DFT results

We ran DFT (PBEsol) on the band of the O-H stretch of hydrogen-bonded OH bonded to Si (one mode per cell) at the reacting site after the step O-SiMe3* + MoO2Cl2 → O-MoO2Cl* + SiMe3Cl (earlier: SiMe3(NMe2) binds at O-H and loses NMe2 as HNMe2) on α-cristobalite SiO2(101) surface with 4.9 single silanol groups per nm² (1.6 nm² cell) (remark: not checked against measurements; the product may have lower forms; rough, from few k-points) and found that its total in-plane IR intensity per cell (both components added) is 1300 km/mol.

When the band of the antisymmetric deformation of CH3 bonded to N (mixed with the antisymmetric deformation of CH3 bonded to C; 6 modes per cell) at the reacting site after the step N-H* + Hf(NEtMe)4 → N-Hf(NEtMe)3* + HNEtMe on Si(100)-(2×1):H,NH2 (one of each per dimer, NH2 at the same end of every dimer in a row) (1.2 nm² cell) is calculated with r²SCAN+rVV10 (remark: not checked against measurements; the product may have lower forms), the IR intensity per cell with the field normal to the surface is 5.6 km/mol.

We ran rev-vdW-DF2 on the band of the Si-N stretch of NH2 bonded to Si (2 modes per cell) at the reacting site before the step N-H* + SiMe3Cl → N-SiMe3* + HCl on β-Si3N4(0001) with 6.0 NH2/nm² and 6.0 NH/nm² (1.5 nm² cell) (remark: not checked against measurements) and found that its IR intensity per cell with the field normal to the surface is 40 km/mol.